Computed values

1. Hf₂NbN₂ (R3̄m): OFR2 E_f -1.4 eV/atom
2. Ca₂Ni (I4/mcm): BEEF-vdW E_f -0.1 eV/atom
3. SrAl2 (P6/mmm): DFT (LDA) E_f -0.3 eV/atom
4. MgRh₅ (R32): vdW-DF-cx E_f -0.1 eV/atom
5. VRuTaO6 (P42nm): MS0 (remark: doubtful: it includes the strain energy of another functional's geometry) E_f -2.3 eV/atom
6. ordered In₀.₅Ga₀.₂₅Al₀.₂₅Sb (P4̄m2): PET-OMat-S+D3(BJ) (machine-learned potential) E_f 0.0 eV/atom
7. BaHfRuAs2 (I-4m2): SevenNet-0 (machine-learned potential) E_f -0.9 eV/atom
8. HfZr₂Ti₃N₆ (C2/m): DFT-PBEsol (remark: doubtful: it relaxed to a cell whose proportions differ from the given one's by over 8%) E_f -1.9 eV/atom
9. ScZr₂N (Cmmm): DFT-PBEsol E_f -1.0 eV/atom
10. La₂MnO₄ (I4/mmm): DFT-HSE06 (remark: not the ground state) E_f -3.0 eV/atom
11. NiCu₂Sn₄ (C2/m): DFT (LDA) (remark: doubtful: it includes the strain energy of another functional's geometry) E_f -0.1 eV/atom
12. Zr₂Al (I4/mcm): DFT-r2SCAN E_f -0.4 eV/atom